Relaxed structures from a DFT study of a Si vacancy near the interface of SiO2 on Si0.75Ge0.25(110) strained to Si

They can include metastable forms and reference structures, such as a clean host or a free molecule. Learned potentials proposed many of the starting structures, and made any amorphous part.

A periodic cell (Ge48H12O146Si255, charge +1, net moment 1 μB), relaxed in HSE06:
461
Lattice="10.8886 11.5491 0 -10.8886 11.5491 0 -0.1192 0.8476 31.2664" pbc="T T T"
Si 1.515 4.096 0.561
Si -2.922 6.089 0.644
Si -9.38 11.875 0.649
Si 1.506 15.646 0.563
Si -2.919 17.646 0.646
Si 2.87 6.038 0.696
Si 1.475 7.903 0.674
Si -8.149 9.888 0.741
Si 2.723 9.89 0.74
Si 1.492 11.879 0.655
Si -2.953 13.725 0.708
Si 7.937 13.723 0.66
Si 2.859 17.592 0.689
Si 1.471 19.459 0.671
Si -2.825 9.943 0.825
Si 8.064 9.951 0.809
Si -7.98 13.759 0.807
Si 2.9 13.757 0.796
Si -4.185 8.039 0.859
Si 6.706 8.048 0.852
Si -4.255 11.78 0.899
Si 6.627 11.781 0.872
Si -4.193 15.701 0.876
Si 6.687 15.694 0.855
Si 0.006 0.31 2.521
Si -1.386 2.211 2.474
Si 0.021 4.131 2.466
Si -1.393 6.031 2.475
Si -0.006 11.865 2.536
Si 0.011 15.675 2.478
Si -1.394 17.583 2.483
Ge 0.02 7.955 2.589
Si -1.346 9.931 2.633
Si -1.401 13.762 2.564
Ge 0.02 19.51 2.587
Si -1.348 21.482 2.619
Si 4.038 6.048 2.733
Si -6.89 9.917 2.728
Si 3.98 9.917 2.725
Si 4.017 17.597 2.729
Ge -5.501 7.996 2.814
Ge 5.388 8.006 2.809
Si -5.531 11.811 2.83
Si 5.342 11.805 2.8
Si -6.831 13.738 2.816
Si 4.048 13.738 2.805
Ge 5.403 15.682 2.827
Ge -5.469 15.676 2.854
Si 1.287 4.17 4.498
Si -2.687 6.053 4.498
Si 8.161 13.751 4.47
Si 1.266 15.71 4.51
Si -2.688 17.603 4.51
Si 2.684 6.045 4.624
Si 1.308 7.943 4.628
Ge -2.706 9.914 4.612
Ge 8.187 9.912 4.602
Si -9.651 11.825 4.555
Si 1.22 11.84 4.566
Si 6.788 11.846 4.621
Si -2.718 13.753 4.623
Si 2.655 17.598 4.62
Si 1.304 19.504 4.628
Si -4.062 7.952 4.682
Si 6.823 7.956 4.682
Ge -8.233 9.917 4.667
Ge 2.629 9.917 4.664
Si -4.096 11.853 4.667
Ge -8.277 13.757 4.661
Ge 2.607 13.76 4.658
Si -4.021 15.688 4.711
Si 6.863 15.688 4.668
Si -0.042 0.247 6.514
Ge -1.425 2.173 6.481
Ge -0.026 4.157 6.495
Si 4.101 6.039 6.53
Si -1.395 6.094 6.466
Si -0.067 11.808 6.532
Ge -0.032 15.7 6.529
Si -1.397 17.643 6.477
Si 4.085 17.601 6.501
Si -5.454 7.982 6.576
Si -0.035 7.985 6.551
Si 5.434 7.978 6.584
Si -6.79 9.916 6.594
Si -1.382 9.892 6.591
Si 4.085 9.915 6.57
Si -5.411 11.835 6.604
Si 5.468 11.814 6.563
Ge -6.814 13.766 6.61
Ge 4.091 13.766 6.586
Si -5.391 15.676 6.605
Si 5.477 15.708 6.558
Si -0.034 19.532 6.554
Si -1.378 21.442 6.581
Ge -1.448 13.731 6.75
Ge -2.768 6.073 8.419
Ge 1.371 11.857 8.433
Ge -2.768 17.612 8.434
Si 1.323 4.118 8.48
Ge 2.704 6.062 8.471
Si -4.149 8.011 8.529
Si 1.325 8.014 8.47
Si 6.749 8.014 8.53
Si -8.166 9.874 8.501
Si -2.764 9.908 8.49
Si 2.749 9.865 8.518
Si 8.149 9.901 8.497
Ge -9.551 11.822 8.473
Si 6.8 11.819 8.488
Si 8.128 13.745 8.467
Si -8.201 13.779 8.537
Si 2.731 13.801 8.532
Si 1.348 15.671 8.481
Si 6.778 15.657 8.492
Ge 2.729 17.621 8.474
Si 1.328 19.547 8.471
Si -4.099 11.837 8.565
Si -4.101 15.643 8.575
Si -2.749 13.733 8.916
Si -1.401 2.195 10.389
Si -0.016 4.098 10.407
Ge -1.353 6.08 10.395
Si 4.041 6.123 10.431
Si 0.032 8.037 10.432
Si -1.427 9.909 10.416
Si 0.12 11.637 10.432
Ge -5.552 11.781 10.447
Ge 5.419 11.822 10.442
Si 0.012 15.611 10.391
Ge -1.332 17.587 10.391
Si 4.084 17.641 10.425
Si 0.021 19.567 10.427
Si -1.375 21.448 10.409
Si -0.041 23.372 10.436
Si -5.463 7.993 10.48
Si 5.432 7.991 10.478
Si -6.898 9.834 10.472
Si 4.047 9.874 10.471
Si -6.899 13.755 10.467
Si 4.029 13.756 10.464
Ge -5.532 15.708 10.464
Ge 5.425 15.683 10.456
Si -2.739 13.724 11.879
Si 1.307 4.107 12.348
Si -4.116 11.864 12.335
Si 8.136 13.746 12.315
Si -4.082 15.621 12.337
Si 1.329 15.66 12.322
Ge 2.685 17.63 12.339
Ge -2.754 6.062 12.383
Ge 2.661 6.073 12.355
Si -4.152 7.993 12.433
Si 1.297 8.034 12.412
Si 6.748 7.994 12.427
Si -8.201 9.898 12.42
Ge -2.752 9.912 12.398
Si 2.721 9.886 12.407
Ge 8.167 9.9 12.381
Si -9.555 11.806 12.354
Si 1.375 11.83 12.386
Si 6.784 11.838 12.398
Si -8.228 13.74 12.389
Si 2.701 13.761 12.385
Si 6.788 15.647 12.407
Ge -2.753 17.597 12.361
Si 1.296 19.568 12.404
Ge -1.388 13.773 13.969
Ge -1.368 2.218 14.246
Si -0.002 15.7 14.237
Si 0.005 4.156 14.294
Si -1.36 6.067 14.304
Ge 4.121 6.055 14.303
Si -5.458 11.846 14.285
Ge -0.01 11.796 14.318
Si 5.426 11.829 14.314
Si -6.834 13.724 14.279
Si 4.069 13.725 14.294
Si -5.435 15.597 14.283
Si 5.429 15.628 14.318
Si -1.362 17.614 14.285
Ge 4.103 17.62 14.323
Si -0.033 19.528 14.346
Ge 0.015 23.331 14.345
Si -5.464 8.043 14.389
Si -0.035 7.984 14.35
Si 5.428 8.034 14.379
Si -6.848 9.932 14.364
Si -1.407 9.866 14.366
Si 4.037 9.928 14.384
Si -1.404 21.413 14.372
Si 1.464 4.099 16.141
Ge -2.666 13.75 16.088
Si 1.448 15.642 16.103
Si 2.744 6.027 16.243
Ge -2.819 6.062 16.186
Si -2.818 9.913 16.245
Si -4.119 11.841 16.204
Si 6.755 11.827 16.246
Si -8.1 13.722 16.244
Si 2.781 13.726 16.238
Si -4.135 15.633 16.22
Si 6.741 15.64 16.248
Ge -2.816 17.609 16.17
Si 2.718 17.581 16.244
Ge 1.313 7.967 16.345
Si 2.696 9.934 16.35
Si 8.073 9.909 16.252
Si -9.524 11.853 16.323
Si 1.348 11.867 16.298
Ge 8.201 13.744 16.264
Ge 1.308 19.527 16.348
Si -4.204 8.024 16.385
Si 6.683 8.023 16.381
Si -8.168 9.932 16.355
Si -1.372 5.939 18.036
Si 0.195 15.755 18.026
Si -1.368 17.496 18.021
Si 0.192 4.2 18.056
Si -1.475 9.976 18.146
Si -1.215 13.888 18.055
Si -1.213 2.33 18.168
Si 4.048 5.974 18.183
Si -0.229 7.974 18.224
Si -5.413 11.804 18.174
Si -0.041 11.825 18.216
Si 5.445 11.796 18.197
Si -6.754 13.729 18.186
Si 4.113 13.732 18.191
Si -5.423 15.65 18.202
Si 5.446 15.656 18.212
Si 4.029 17.529 18.186
Si -0.23 19.532 18.232
Si -1.482 21.529 18.159
Si -0.027 23.364 18.246
Si -5.615 7.945 18.362
Si 5.266 7.95 18.356
Si -6.877 9.989 18.357
Si 3.979 9.986 18.36
O -2.311 14.302 19.214
O -2.282 5.498 19.34
O -2.28 17.049 19.322
H -7.673 13.718 19.361
H 3.187 13.725 19.36
O 8.643 14.303 19.378
O 1.047 15.879 19.444
O 1.035 4.352 19.476
O 3.135 5.926 19.545
O -2.338 10.117 19.544
O 8.529 10.131 19.547
O -4.432 11.724 19.491
O 6.421 11.725 19.518
O 3.105 17.511 19.542
O -10.034 11.579 19.613
O 0.841 11.625 19.589
O 6.396 15.649 19.562
O -4.495 15.671 19.57
O -7.74 10.325 19.73
O 3.097 10.299 19.726
O -4.815 7.672 19.793
O 6.071 7.692 19.786
Si -2.919 4.126 19.921
Si -2.909 15.661 19.874
Si 1.918 5.338 20.417
Si -3.451 10.864 20.44
Si 1.907 16.871 20.403
Si 0.279 7.936 20.503
Si 7.419 10.869 20.453
Si 0.294 19.473 20.508
Si -9.101 10.655 20.562
Si 1.745 10.682 20.552
O 1.053 6.583 20.966
O 1.042 9.289 20.954
O 1.006 18.084 20.968
O 1.131 20.785 20.951
H -1.038 7.936 21.162
H -1.015 19.535 21.179
Si -4.777 8.197 21.32
Si 6.101 8.197 21.318
O -4.23 9.717 21.268
O 6.652 9.716 21.284
O -2.521 15.6 21.418
O -2.628 4.131 21.481
O -2.808 11.901 21.494
O 8.065 11.906 21.505
O 2.468 4.519 21.68
O 2.488 16.05 21.652
O -8.943 11.453 21.945
O 1.929 11.482 21.929
O -6.249 8.236 22.004
O 4.626 8.23 21.996
O -3.894 7.228 22.289
O -3.912 18.765 22.279
O -5.968 15.506 22.54
O -7.837 13.65 22.565
O 3.067 13.652 22.58
O 4.935 15.514 22.564
Si -7.56 15.23 22.729
Si 3.34 15.234 22.729
Si -2.18 4.596 22.939
Si -2.156 16.132 22.883
O -1.718 17.697 22.948
O -1.713 6.153 23.008
Si -3.196 12.38 22.989
Si 7.686 12.375 23.006
O -4.297 13.551 22.982
O 6.594 13.554 23.017
Si -8.831 12.522 23.151
Si 2.058 12.53 23.151
O -0.948 3.705 23.45
Si -2.785 7.274 23.489
O -0.936 15.27 23.469
Si -2.789 18.803 23.467
O 0.68 1.673 23.631
Si -6.431 8.349 23.61
Si 4.446 8.34 23.603
O 0.686 13.234 23.643
Si -4.821 14.96 23.555
Si 6.067 14.959 23.596
O -2.472 20.394 23.65
O -2.461 8.864 23.661
O -3.543 15.937 23.713
O -3.542 4.379 23.806
O 7.011 11.142 23.764
O -3.871 11.154 23.759
O -1.874 12.831 23.768
O 9.013 12.812 23.785
O -7.656 9.308 23.981
O 3.219 9.296 23.975
Si -0.699 2.281 24.181
O 4.097 6.873 24.209
O 5.829 8.902 24.243
Si -0.696 13.838 24.187
O 4.105 18.432 24.215
O 2.936 4.04 24.266
O -5.048 8.913 24.25
O 2.925 15.61 24.256
Si -3.648 9.714 24.407
Si 7.233 9.696 24.399
O -8.217 11.789 24.46
O 2.671 11.778 24.45
O 0.801 10.057 24.848
H 0.407 20.737 24.826
O 0.807 21.606 24.84
H 0.392 9.193 24.858
Si -8.488 10.276 24.976
Si 2.397 10.269 24.973
O -5.533 14.838 25.013
O 5.324 14.823 25.037
O -3.034 18.368 25.029
O -3.045 6.85 25.052
Si -6.978 15.35 25.546
Si 3.881 15.356 25.548
Si 3.608 6.7 25.747
Si 3.602 18.257 25.748
O -0.778 2.536 25.787
O -0.789 14.072 25.795
O 2.008 6.956 25.874
O 2.002 18.518 25.864
O -3.282 9.946 25.96
O 7.601 9.923 25.954
O -0.591 7.155 26.147
O -0.596 18.68 26.148
O -1.815 4.886 26.348
O 4.014 5.235 26.293
Si -2.072 6.479 26.295
O 3.995 16.789 26.297
Si -2.078 18.009 26.288
O -1.837 16.414 26.352
O -7.997 10.035 26.505
O 2.899 10.03 26.5
H -4.222 12.267 26.489
H 6.658 12.252 26.451
O -7.59 14.238 26.527
O 3.242 14.249 26.518
O -6.519 7.844 26.587
O 4.378 7.84 26.579
Si 0.81 18.591 26.95
Si -1.415 3.445 26.963
Si 0.812 7.046 26.953
Si -4.106 10.9 26.993
Si 6.784 10.894 26.978
Si -1.42 14.983 26.975
O -5.555 10.262 27.202
O 5.339 10.254 27.213
Si -6.801 9.274 27.287
Si 4.091 9.267 27.284
O -2.752 7.043 27.644
O -2.764 18.576 27.635
O -2.729 14.347 27.696
O 8.148 14.362 27.657
O -9.468 12.866 27.824
O 1.395 12.863 27.834
O 0.886 5.79 27.936
O 1.011 8.329 27.9
O 0.906 17.334 27.93
O 1.002 19.873 27.898
Si -8.2 13.85 27.957
Si 2.664 13.847 27.957
O -0.381 3.597 28.201
O -0.38 15.152 28.204
O -3.383 10.896 28.437
O 7.518 10.923 28.415
O -1 12.037 28.587
O 9.906 12.052 28.578
O 2.203 3.653 28.708
O 2.195 15.192 28.73
O -1.191 21.005 28.743
Si 0.815 4.47 28.833
O -7.021 8.885 28.848
O 3.867 8.873 28.843
O -1.191 9.441 28.755
O 3.773 13.067 28.842
Si 0.814 16.023 28.838
O -7.102 13.075 28.861
O -3.484 4.967 28.958
Si -3.455 6.564 29.009
Si -10.31 12.136 28.986
Si 0.56 12.13 28.998
Si 7.475 14.921 29.02
O -3.464 16.51 28.986
Si -3.451 18.108 29.012
O -4.964 7.146 29.102
Si 0.373 9.194 29.085
Si -1.945 10.827 29.114
Si 8.952 10.847 29.099
O 5.952 14.418 29.117
Si -3.389 14.915 29.062
O -4.963 18.683 29.103
Si 0.371 20.751 29.077
O 1.13 10.623 29.168
O -4.911 14.409 29.157
O 1.139 22.174 29.152
Si -6.12 7.992 29.859
Si 4.771 7.987 29.857
Si 4.813 13.637 29.935
Si -6.067 13.64 29.96
O -2.573 7.003 30.31
O 8.323 14.48 30.342
O -2.572 18.563 30.31
O 0.573 4.843 30.389
O -10.189 12.884 30.419
O 0.674 12.882 30.429
O -2.543 14.487 30.392
O 0.563 16.406 30.39
O 0.507 8.516 30.543
O 0.498 20.083 30.541
O 3.787 6.991 30.674
O -2.056 10.923 30.717
O 8.834 10.94 30.702
O 3.781 18.542 30.67
O -5.377 12.479 30.846
O 5.521 12.477 30.807
O -5.375 8.999 30.878
O 5.516 9 30.87
H -7.315 10.753 30.876
H 3.563 10.767 30.88
O -6.89 14.622 30.945
O 3.993 14.606 30.937
H -5.301 16.577 31.04
H 5.589 16.58 31.01

A periodic cell (Ge48H12O146Si255), relaxed in HSE06:
461
Lattice="10.8886 11.5491 0 -10.8886 11.5491 0 -0.1192 0.8476 31.2664" pbc="T T T"
Si 1.51 15.683 0.546
Si 1.51 4.123 0.566
Si -2.916 6.114 0.649
Si -2.917 17.681 0.645
Si 2.858 6.072 0.695
Si 1.46 7.932 0.681
Si -8.144 9.921 0.746
Si 2.716 9.917 0.748
Si -9.382 11.903 0.655
Si 1.489 11.905 0.661
Si 7.939 13.748 0.669
Si -2.944 13.759 0.67
Si 2.871 17.624 0.686
Si 1.479 19.491 0.677
Si -2.821 9.979 0.823
Si 8.064 9.979 0.819
Si -7.981 13.788 0.805
Si 2.896 13.787 0.795
Si -4.17 8.073 0.856
Si 6.702 8.079 0.859
Si -4.248 11.817 0.896
Si 6.627 11.809 0.881
Si -4.192 15.733 0.859
Si 6.69 15.721 0.863
Si 0.015 15.729 2.442
Si 0.01 0.345 2.532
Si -1.39 2.241 2.488
Si 0.021 4.158 2.478
Si -1.397 6.057 2.49
Si -0.005 11.899 2.549
Si -1.385 13.806 2.489
Si -1.391 17.64 2.478
Ge 0.01 7.987 2.601
Si -1.35 9.966 2.641
Ge 0.034 19.561 2.596
Si -1.35 21.521 2.629
Si 4.019 6.089 2.73
Si -6.877 9.954 2.729
Si 3.97 9.952 2.734
Si 4.044 17.645 2.716
Ge -5.477 8.039 2.813
Ge 5.377 8.044 2.809
Si -5.523 11.846 2.831
Si 5.337 11.837 2.804
Si -6.828 13.772 2.813
Si 4.044 13.769 2.805
Ge -5.484 15.723 2.824
Ge 5.404 15.712 2.834
Si 1.304 15.778 4.443
Si 1.291 4.2 4.509
Si -2.692 6.077 4.518
Si -2.728 13.81 4.488
Si 8.151 13.781 4.486
Si -2.704 17.668 4.498
Si 2.669 6.088 4.626
Si 1.294 7.983 4.642
Ge -2.694 9.947 4.634
Ge 8.174 9.956 4.609
Si -9.636 11.864 4.563
Si 1.212 11.875 4.596
Si 6.766 11.883 4.638
Si 2.684 17.657 4.598
Si 1.335 19.565 4.633
Si -4.056 7.985 4.697
Si 6.789 8.014 4.697
Ge -8.188 9.977 4.69
Ge 2.615 9.959 4.671
Si -4.077 11.897 4.66
Ge -8.258 13.791 4.671
Ge 2.598 13.799 4.654
Si -4.027 15.742 4.665
Si 6.847 15.714 4.689
Ge -0.003 15.77 6.418
Si -1.392 17.701 6.446
Si -0.032 0.283 6.519
Ge -1.425 2.203 6.492
Ge -0.019 4.185 6.51
Si -1.393 6.123 6.483
Si 4.087 6.086 6.523
Ge -1.417 13.809 6.502
Si 4.074 17.634 6.51
Si -0.021 19.585 6.544
Si -5.447 8.016 6.596
Si -0.031 8.015 6.58
Si 5.369 8.059 6.593
Si -1.375 9.931 6.621
Si -6.716 9.995 6.621
Si 3.993 9.989 6.63
Si -0.071 11.86 6.574
Si 5.427 11.852 6.577
Ge -6.778 13.802 6.614
Ge 4.033 13.791 6.617
Si -5.393 15.741 6.562
Si 5.447 15.726 6.578
Si -1.38 21.486 6.581
Si -5.295 11.925 6.668
Ge -2.772 6.104 8.437
Si 1.278 15.689 8.431
Ge -2.803 17.724 8.379
Si 1.342 4.131 8.491
Ge 2.729 6.076 8.493
Si 1.328 8.024 8.508
Si -4.14 8.059 8.548
Si 6.708 8.095 8.513
Si -8.12 9.916 8.506
Si -2.727 9.959 8.549
Si 8.132 9.956 8.489
Ge -9.53 11.847 8.474
Si 6.771 11.862 8.494
Si -8.167 13.799 8.543
Si 8.115 13.776 8.474
Si -4.063 15.719 8.484
Si 6.762 15.688 8.504
Ge 2.685 17.627 8.464
Si 1.351 19.596 8.458
Si 2.611 9.979 8.586
Si -3.875 12.015 8.618
Si 2.631 13.801 8.554
Ge 1.125 11.95 8.665
Si -2.44 14.038 8.667
Si -0.351 15.454 10.113
Ge -1.357 17.618 10.321
Si -1.402 2.193 10.389
Si -0.011 4.091 10.411
Ge -1.348 6.073 10.408
Si 4.112 6.073 10.437
Ge 5.376 11.826 10.443
Ge -5.409 15.661 10.449
Si 4.041 17.627 10.415
Si 0.02 19.579 10.395
Si -1.383 21.455 10.395
Si -0.035 23.372 10.429
Si -5.479 7.975 10.486
Si 0.021 8.034 10.461
Si 5.409 8.007 10.474
Si -6.818 9.886 10.464
Si -1.397 9.907 10.485
Si 3.996 9.879 10.485
Ge -5.416 11.836 10.454
Si -6.842 13.755 10.463
Si 3.967 13.756 10.466
Ge 5.389 15.67 10.457
Si -0.377 12.008 10.735
Si -2.415 13.442 12.125
Si 1.095 15.523 12.158
Si 1.33 4.079 12.343
Ge 2.699 6.036 12.346
Si -9.538 11.789 12.341
Si 8.125 13.713 12.309
Si -3.875 15.446 12.27
Ge -2.736 17.55 12.324
Ge 2.541 17.516 12.26
Ge -2.762 6.005 12.387
Si -4.181 7.914 12.448
Si 1.318 7.987 12.42
Si 6.748 7.952 12.411
Ge -2.761 9.796 12.429
Si -8.171 9.885 12.395
Si 2.673 9.887 12.424
Ge 8.158 9.871 12.369
Si -4.053 11.782 12.411
Si 1.281 11.782 12.407
Si 6.764 11.809 12.388
Si -8.193 13.716 12.376
Si 2.599 13.718 12.368
Si 6.765 15.606 12.402
Si 1.297 19.554 12.369
Ge -1.368 2.189 14.235
Ge -1.354 13.686 14.245
Si -5.327 15.512 14.209
Si -0.019 15.65 14.226
Si 0.017 4.122 14.285
Si -1.358 6.026 14.304
Ge 4.188 5.977 14.272
Si -5.444 11.789 14.311
Si 5.394 11.805 14.296
Si -6.795 13.686 14.266
Si 4.013 13.697 14.266
Si 5.392 15.586 14.303
Ge 4.009 17.541 14.265
Si -1.357 17.582 14.261
Si -0.03 19.504 14.321
Ge 0.02 23.304 14.328
Si -0.02 7.935 14.359
Si -5.523 7.96 14.372
Si 5.433 8 14.368
Si -1.402 9.811 14.398
Si -6.851 9.888 14.364
Si 4.026 9.888 14.374
Ge 0.036 11.722 14.43
Si -1.405 21.389 14.357
Si 1.481 4.062 16.13
Si 1.439 15.606 16.09
Ge -2.821 6.019 16.185
Si 2.789 5.972 16.216
Si 8.066 9.885 16.236
Si -4.131 11.776 16.248
Si 6.737 11.801 16.225
Si -8.08 13.689 16.223
Si 2.774 13.689 16.244
Ge 8.189 13.714 16.247
Si -4.129 15.595 16.213
Si 6.724 15.607 16.23
Si 2.705 17.541 16.243
Ge -2.809 17.576 16.153
Ge 1.344 7.912 16.343
Si -2.831 9.846 16.261
Si -9.515 11.826 16.305
Ge -2.691 13.691 16.257
Ge 1.301 19.494 16.333
Si -4.236 7.963 16.369
Si 6.688 7.989 16.371
Si -8.174 9.895 16.35
Si 2.733 9.874 16.375
Si 1.388 11.798 16.378
Si 0.2 4.166 18.04
Si -1.362 5.909 18.031
Si 0.185 15.714 18.02
Si -1.368 17.462 18.01
Si -1.218 2.304 18.146
Si -1.482 21.51 18.139
Si 4.056 5.943 18.18
Si -0.206 7.937 18.229
Si -1.479 9.93 18.159
Si -5.432 11.756 18.2
Si 5.449 11.768 18.193
Si -6.757 13.695 18.178
Si 4.117 13.704 18.188
Si -1.208 13.84 18.158
Si -5.426 15.617 18.186
Si 5.45 15.625 18.205
Si 4.03 17.496 18.177
Si -0.239 19.506 18.214
Si -0.024 23.343 18.223
Si -0.03 11.774 18.264
Si -5.623 7.91 18.359
Si 5.289 7.912 18.364
Si -6.898 9.947 18.366
Si 4.004 9.942 18.381
O -2.262 5.472 19.344
H -7.686 13.7 19.346
O -2.278 17.02 19.315
H 3.192 13.694 19.359
O -2.228 14.272 19.378
O 8.657 14.278 19.374
O 1.052 15.863 19.431
O 1.038 4.302 19.468
O 3.113 5.915 19.524
O 8.545 10.123 19.54
O -4.444 11.691 19.514
O 6.437 11.716 19.509
O -4.476 15.609 19.537
O 3.114 17.483 19.54
O -2.34 10.083 19.562
O -10.042 11.567 19.601
O 6.409 15.627 19.551
O -7.774 10.265 19.738
O 3.114 10.267 19.742
O 0.821 11.547 19.652
O 6.094 7.65 19.797
O -4.816 7.652 19.792
Si -2.908 4.1 19.914
Si -2.906 15.648 19.903
Si 1.917 5.296 20.402
Si 7.432 10.859 20.443
Si 1.905 16.854 20.392
Si 0.294 7.89 20.512
Si -3.452 10.835 20.453
Si 0.274 19.452 20.492
Si -9.13 10.634 20.561
Si 1.766 10.622 20.585
O 1.034 6.518 20.976
O 1.094 9.214 20.993
O 1.009 18.074 20.953
O 1.071 20.782 20.964
H -1.026 7.919 21.166
H -1.042 19.479 21.157
Si -4.783 8.172 21.318
Si 6.12 8.182 21.318
O -4.23 9.69 21.286
O 6.665 9.702 21.272
O -2.625 4.107 21.478
O -2.809 11.877 21.506
O 8.072 11.895 21.503
O -2.618 15.677 21.466
O 2.475 16.036 21.65
O 2.498 4.483 21.656
O -8.957 11.446 21.937
O -6.257 8.216 21.999
O 4.646 8.222 22
O 1.953 11.435 21.959
O -3.907 7.202 22.295
O -3.891 18.763 22.292
O -7.821 13.63 22.573
O 3.065 13.637 22.572
O -5.947 15.494 22.558
O 4.929 15.504 22.556
Si -7.541 15.211 22.726
Si 3.334 15.221 22.721
Si -2.181 4.587 22.932
Si -2.172 16.141 22.925
O -1.716 6.144 23.002
Si -3.191 12.365 22.999
Si 7.688 12.373 22.998
O -4.276 13.55 23.003
O 6.595 13.552 23.008
O -1.705 17.697 23.007
Si -8.834 12.511 23.145
Si 2.064 12.513 23.155
O -0.943 15.246 23.439
O -0.948 3.703 23.453
Si -2.791 7.261 23.486
Si -2.78 18.817 23.486
O 0.683 1.674 23.631
Si -6.437 8.338 23.603
Si 4.461 8.341 23.605
O 0.689 13.221 23.637
Si -4.809 14.951 23.587
Si 6.064 14.956 23.586
O -2.471 8.853 23.652
O -2.458 20.408 23.656
O -3.546 4.376 23.797
O -3.879 11.146 23.767
O 7.008 11.145 23.761
O -1.864 12.801 23.78
O 9.014 12.811 23.782
O -3.534 15.925 23.793
O -7.666 9.294 23.971
O 3.239 9.305 23.975
Si -0.698 2.279 24.182
O 4.102 6.879 24.216
O -5.058 8.905 24.247
O 5.843 8.9 24.249
Si -0.694 13.827 24.178
O 2.921 15.597 24.25
O 4.103 18.423 24.217
O 2.938 4.038 24.256
Si -3.655 9.701 24.404
Si 7.242 9.705 24.403
O -8.227 11.772 24.454
O 2.675 11.783 24.468
H 0.416 9.174 24.812
O 0.812 10.044 24.839
H 0.395 20.723 24.822
O 0.798 21.59 24.839
Si -8.496 10.261 24.968
Si 2.405 10.267 24.973
O -5.545 14.819 25.032
O 5.324 14.825 25.029
O -3.045 18.398 25.049
O -3.045 6.845 25.052
Si -6.99 15.349 25.546
Si 3.879 15.353 25.542
O -0.782 2.535 25.788
Si 3.609 6.707 25.752
O -0.786 14.092 25.783
Si 3.603 18.259 25.751
O 2.01 6.974 25.879
O 2.005 18.538 25.865
O -3.283 9.931 25.957
O 7.613 9.94 25.956
O -0.588 7.161 26.141
O -0.595 18.721 26.142
O -1.811 4.89 26.347
O 4.003 5.236 26.291
Si -2.068 6.483 26.295
O -1.811 16.447 26.347
O 3.984 16.786 26.293
Si -2.072 18.039 26.295
O -7.999 10.024 26.496
O 2.898 10.027 26.501
H -4.208 12.266 26.459
H 6.665 12.265 26.458
O -7.616 14.245 26.526
O 3.249 14.245 26.514
O -6.511 7.842 26.589
O 4.381 7.841 26.589
Si 0.809 18.613 26.947
Si -1.415 3.45 26.965
Si 0.81 7.06 26.956
Si -4.102 10.903 26.978
Si 6.788 10.905 26.979
Si -1.417 15.004 26.962
O -5.557 10.274 27.18
O 5.341 10.263 27.193
Si -6.796 9.278 27.279
Si 4.096 9.274 27.283
O -2.742 7.051 27.645
O -2.752 18.607 27.642
O -2.743 14.38 27.662
O 8.147 14.373 27.662
O -9.481 12.88 27.83
O 1.396 12.877 27.836
O 0.886 5.8 27.933
O 1 8.34 27.908
O 0.892 17.339 27.904
O 1.005 19.881 27.912
Si -8.212 13.861 27.962
Si 2.667 13.857 27.956
O -0.382 3.608 28.203
O -0.383 15.157 28.199
O -3.386 10.916 28.425
O 7.513 10.925 28.42
O -1.003 12.06 28.579
O 9.898 12.062 28.582
O 2.198 3.667 28.713
O 2.196 15.21 28.713
O -1.191 21.017 28.748
Si 0.81 4.484 28.837
O -7.008 8.906 28.843
O 3.869 8.899 28.844
O -1.2 9.465 28.75
O 3.774 13.083 28.847
Si 0.812 16.035 28.823
O -7.112 13.089 28.865
O -3.483 4.983 28.956
Si -3.446 6.58 29.013
Si -10.32 12.149 28.995
Si 0.555 12.15 29.001
Si -3.408 14.943 29.029
Si 7.475 14.937 29.025
O -3.481 16.538 28.959
Si -3.453 18.135 29.012
O -4.952 7.172 29.101
Si 0.362 9.214 29.088
Si -1.95 10.853 29.109
Si 8.947 10.856 29.106
O -4.93 14.435 29.127
O 5.951 14.436 29.117
O -4.963 18.717 29.104
Si 0.371 20.765 29.086
O 1.122 10.642 29.165
O 1.135 22.19 29.153
Si -6.108 8.018 29.859
Si 4.771 8.016 29.864
Si 4.811 13.66 29.94
Si -6.072 13.667 29.954
O -2.563 7.016 30.313
O -2.557 14.511 30.349
O 8.322 14.501 30.347
O -2.571 18.584 30.307
O 0.568 4.864 30.39
O -10.199 12.9 30.425
O 0.667 12.901 30.432
O 0.57 16.435 30.37
O 0.487 8.546 30.55
O 0.498 20.105 30.552
O 3.784 7.022 30.678
O -2.056 10.958 30.71
O 8.83 10.954 30.707
O 3.788 18.569 30.662
O -5.37 12.515 30.84
O 5.52 12.504 30.815
O -5.366 9.027 30.876
O 5.516 9.033 30.871
H -7.312 10.793 30.879
H 3.557 10.786 30.888
O 3.988 14.634 30.933
O -6.892 14.652 30.939
H -5.283 16.62 31.007
H 5.593 16.605 31.016
